Simulation summary

With PBE0-D3(BJ)//ωB97X-D3(BJ), we obtain for the gas-phase ion-pair formation e⁻ + GaMe2(OAc) → GaMe2⁺ + OAc⁻ + e⁻ (remark: not checked against measurements) a thermodynamic threshold energy at 0 K of 7.68 eV. With r2SCAN-D4//ωB97X-D3(BJ), we obtain for the gas-phase dissociative ionization e⁻ + MoCp(NH2) → Mo(NH2) + Cp⁺ + 2 e⁻ (remark: not checked against measurements; a structure keeps a stray imaginary mode) a thermodynamic threshold energy at 0 K of 11.78 eV. Calculations on dissociative electron attachment to gas-phase GeH3(vinyl) yielding GeH3⁻ and neutral C2H3 with ωB97M-V//ωB97X-D3(BJ) (remark: not checked against measurements) yield a thermodynamic threshold energy at 0 K of 1.99 eV. Calculations on gas-phase AlH⁺ production via e⁻ + AlH(OH) → AlH⁺ + OH + 2e⁻ with CCSD(T)//ωB97X-D3(BJ) (remark: not checked against measurements) yield a thermodynamic threshold energy at 0 K of 12.30 eV. With r2SCAN-D4//ωB97X-D3(BJ), we obtain for the gas-phase dissociative electron attachment e⁻ + Zr(CH2tBu)Cl3 → ZrCl3⁻ + CH2tBu (remark: not checked against measurements; a ground state's spin is unsure) a thermodynamic threshold energy at 0 K of 1.43 eV. Calculations on the gas-phase dissociative electron attachment e⁻ + GaF3(NHMe2) → GaF2(NHMe2) + F⁻ with PBE0-D3(BJ)//ωB97X-D3(BJ) (remark: not checked against measurements) yield a thermodynamic threshold energy at 0 K of 2.30 eV. Calculations on the gas-phase dissociative ionization e⁻ + GaMe2(NiPr2) → GaMe(NiPr2) + CH3⁺ + 2 e⁻ with B2GP-PLYP-D3(BJ)//ωB97X-D3(BJ) (remark: not checked against measurements) yield a thermodynamic threshold energy at 0 K of 12.99 eV. Calculations on electron-impact dissociative attachment of OsOCl4 gas forming OsOCl3 and Cl⁻ with ωB97M-V//ωB97X-D3(BJ) (remark: not checked against measurements) yield a thermodynamic threshold energy at 0 K of -1.36 eV. Calculations on formation of the CH3CFCH⁺ fragment ion via e⁻ + CH3CF=CH2 → CH3CFCH⁺ + H + 2e⁻ in the gas phase (parent molecule: 2-fluoropropene) with CCSD(T)//ωB97X-D3(BJ) yield a thermodynamic threshold energy at 0 K of 13.96 eV. Calculations on the gas-phase dissociative electron attachment e⁻ + CoCp(N2) → Co(N2)⁻ + Cp with B2GP-PLYP-D3(BJ)//ωB97X-D3(BJ) (remark: not checked against measurements; spin-contaminated) yield a thermodynamic threshold energy at 0 K of 3.14 eV. Calculations on the dissociative (e,2e) reaction of gas-phase TeO(OH) leading to neutral Te(OH) and the O⁺ ion with PBE0-D3(BJ)//ωB97X-D3(BJ) (remark: not checked against measurements) yield a thermodynamic threshold energy at 0 K of 17.59 eV. With B2GP-PLYP-D3(BJ)//ωB97X-D3(BJ), we obtain for the gas-phase dissociative ionization e⁻ + MoSCl3 → MoSCl2 + Cl⁺ + 2 e⁻ (remark: not checked against measurements; spin-contaminated) a thermodynamic threshold energy at 0 K of 16.53 eV. Calculations on the gas-phase dissociative electron attachment e⁻ + ZnPh2 → ZnPh + Ph⁻ with B2GP-PLYP-D3(BJ)//ωB97X-D3(BJ) (remark: not checked against measurements) yield a thermodynamic threshold energy at 0 K of 2.54 eV. With ωB97M-V//ωB97X-D3(BJ), we obtain for the gas-phase dissociative ionization e⁻ + HfMeF3 → HfMeF2⁺ + F + 2 e⁻ (remark: not checked against measurements) a thermodynamic threshold energy at 0 K of 14.39 eV. Calculations on the gas-phase dissociative ionization e⁻ + Ru(CO)2(PMe3) → Ru(CO)(PMe3)⁺ + CO + 2 e⁻ with r2SCAN-D4//ωB97X-D3(BJ) (remark: not checked against measurements) yield a thermodynamic threshold energy at 0 K of 8.00 eV. Calculations on the gas-phase dissociative electron attachment e⁻ + Mo(CF3)F5 → Mo(CF3)F4 + F⁻ with r2SCAN-D4//ωB97X-D3(BJ) (remark: not checked against measurements) yield a thermodynamic threshold energy at 0 K of 0.60 eV.